Calculated properties

* Fm3̄m MgS(100) with an I4̄2d SiO₂(100) overlayer: r2SCAN+rVV10 with HSE06 band edges E_v(SiO₂) - E_v(MgS) -3.06 eV, E_c(SiO₂) - E_c(MgS) 0.930 eV